Computed values

Task: estimate the optPBE-vdW result for Pb5Sn3S4Se4 (Pmm2, No. 25).
Answer: formation energy from the elements -0.59 eV/atom

Q: What does r²SCAN give for Ge substituting for Si (6-fold site) in TiTaSi (P31m) (1 in 9)?
A: The ΔE_sub is 0.41 eV.